Computed values

harmonic transition-state theory on optB88-vdW//rev-vdW-DF2 run on decomposition of surface-bound MoCl₂ to surface-bound MoCl and Cl on Mo(110) already carrying 7.1 Cl adatoms per nm², 1.12 nm² of surface per periodic cell (remark: the same calculation in rev-vdW-DF2 missed its lab check on clean surfaces' barriers; the layer rearranges into a higher form than its reference, and a lower one may exist; the saddle has no imaginary mode on a rigid slab) finished: log10 of the forward rate constant in s⁻¹ at 200 °C = 6.0, log10 of the forward rate constant in s⁻¹ at 300 °C = 7.2, log10 of the forward rate constant in s⁻¹ at 400 °C = 7.9, log₁₀(k_−1/s⁻¹), reverse step, per site with θ = 1 for each reacting adsorbate, T = 300 °C = 7.9